Simulation summary

Formula, Symmetry, Theory, Result
trigonal AgMgBr3, P-31m, HSE06, calculated band gap 4.0 eV
triclinic C9H10Br2O, P-1, r2SCAN+rVV10, calculated band gap 3.2 eV
tetragonal WMnNi6, P4/mmm, r2SCAN, mean Bader basin volume (W) 13.2 Å³; mean Bader basin volume (Mn) 10.3 Å³; mean Bader basin volume (Ni) 11.3 Å³
monoclinic C14H10Li2O6, P21/c, r2SCAN+rVV10, hole mass (along b) 2.8 m_e; hole mass (along c) 7.3 m_e
monoclinic MgGa2GeO6, C2/c, r2SCAN shifted to the HSE06 gap, refractive index at 589 nm (at 5° from a) 1.77; refractive index at 589 nm (along b) 1.79; refractive index at 589 nm (nearly perpendicular to the ab plane) 1.82
Ti4Sn(PO4)6, R-3, r2SCAN, mean Bader basin volume (Ti) 6.8 Å³; mean Bader basin volume (Sn) 20.9 Å³; mean Bader basin volume (P) 2.7 Å³; mean Bader basin volume (O) 15.5 Å³
tetragonal La6Co13Bi, I4/mcm, r2SCAN, mean Bader basin volume (La) 26.5 Å³; mean Bader basin volume (Co) 13.9 Å³; mean Bader basin volume (Bi) 43.1 Å³
orthorhombic BaLuCo4O7, Pna21, r2SCAN+U, gap slope with pressure -11.9 meV/GPa; calculated gap slope with log volume 1.51 eV; calculated least direct gap slope with log volume 1.38 eV; log moment slope with log volume 0.16; hydrostatic bulk modulus 128 GPa